formula; symmetry; system; functional; remark; ΔEB(O 1s) w.r.t. perfect bulk (initial-state approx., 1 atom, 3.0 Å from defect center) [eV]; mean initial-state O 1s binding energy shift of 2 atoms at 3.2 Å from the defect centre, relative to the pristine crystal [eV]; ΔEB(O 1s) w.r.t. perfect bulk (initial-state approx., 1 atom, 3.3 Å from defect center) [eV]; ΔEB(O 1s) w.r.t. perfect bulk (initial-state approx., 1 atom, 3.6 Å from defect center) [eV]
monoclinic HfO2; P2_1/c; Mg_Hf–H_i, defect charge of -1; DFT-r2SCAN; such values missed their lab check; -0.48; -0.13; -0.17; -0.11